First-principles data

In the lab, AlYO3 (perovskite, Pnma) shows a formation enthalpy of -3.7589 eV/atom (298 K). AM05 predicts that AlYO3 (R-3c) has a formation energy of -3.46 eV atom⁻¹.

TM gives Y3GeC (Pm-3m) a formation energy of -0.64 eV atom⁻¹.

vdW-DF2 predicts that PtSnTe4 (C2/m) has a formation energy of -0.16 eV atom⁻¹.

DFT-PBEsol gives ZnCdSnSe3 (Imm2) a formation energy of -0.39 eV atom⁻¹.

DFT-PBEsol gives Cu2CsBr3 (Cmcm) a formation energy of -0.91 eV atom⁻¹.

DFT (r2SCAN) gives NbLa3O7 (Cmcm) a formation energy of -3.58 eV atom⁻¹.

revTPSS gives HfTi3C3 (Cmcm) (remark: doubtful: it includes the strain energy of another functional's geometry) a formation energy of -0.89 eV atom⁻¹.

MACE-MPA-0 (machine-learned potential) gives Ni4ZrHf2Si4 (Immm) a formation energy of -0.88 eV atom⁻¹.

DFT (r2SCAN) gives Pb4MgSe4Te (I4mm) a formation energy of -0.73 eV atom⁻¹.

DFT (r2SCAN) gives C4H6As10 (P21/c) (remark: doubtful: it includes the strain energy of another functional's geometry) a formation energy of 0.47 eV atom⁻¹.

MACE-MPA-0 (machine-learned potential) gives GaAlNi2Ca (I-4m2) a formation energy of -0.41 eV atom⁻¹.

MACE-MPA-0 (machine-learned potential) gives Sn3Ga3Cu4 (P3m1) a formation energy of -0.03 eV atom⁻¹.

DFT (r2SCAN) gives CdZnCa4 (P4/nmm) (remark: doubtful: it includes the strain energy of another functional's geometry) a formation energy of -0.21 eV atom⁻¹.

vdW-DF-cx predicts that MoWSe4 (Cmm2) (remark: doubtful: it includes the strain energy of another functional's geometry) has a formation energy of -0.62 eV atom⁻¹.

DFT-PBEsol gives MgPt2 (Pnma) a formation energy of -0.63 eV atom⁻¹.

SevenNet-0 (machine-learned potential) gives Rh3Ta (P63/mmc) a formation energy of -0.61 eV atom⁻¹.

PBEsol+D3(BJ) gives hexagonal GaInO3 (remark: doubtful: it includes the strain energy of another functional's geometry) a formation energy of -1.88 eV atom⁻¹.

mBEEF predicts that Ta2AlLuN4O2 (Fmm2) (remark: doubtful: it includes the strain energy of another functional's geometry) has a formation energy of -1.51 eV atom⁻¹.

WC gives Ba2In6Cd (P-3m1) a formation energy of -0.43 eV atom⁻¹.

DFT-PBEsol gives La2PdAgO6 (R-3) a formation energy of -1.95 eV atom⁻¹.

PET-MAD-S 1.6+D3(BJ) (machine-learned potential) predicts that NbKN2 (Fd-3m) has a formation energy of -0.91 eV atom⁻¹.

DFT (LDA) gives Pb4HgS5 (R-3m) (remark: doubtful: it includes the strain energy of another functional's geometry) a formation energy of -0.62 eV atom⁻¹.

rSCAN gives Ca3OTe2 (P-3m1) (remark: doubtful: it includes the strain energy of another functional's geometry) a formation energy of -2.01 eV atom⁻¹.

r2SCAN+rVV10 predicts that Au3Ti (Pm-3m) has a formation energy of -0.15 eV atom⁻¹.